Computed values

Q: What does DFT-r2SCAN give for Zr2CrZn in P4/mmm?
A: The mean ε2 over 800–2500 nm (interband only, no Drude term) is 31.